DFT results

[DFT-PBEsol] Y₅Si₃ (P6₃/mcm, No. 193), point defect Co_Si, 1 in every 12 substituted: substitutional energy = 2.33 eV